Calculated properties

The (110) surface of Cu2O3 (space group Fdd2) (thickness t = 14.9 Å) was studied in CHGNet 0.3.0 (machine-learned potential), where its specific surface energy equals 0.71 J/m2.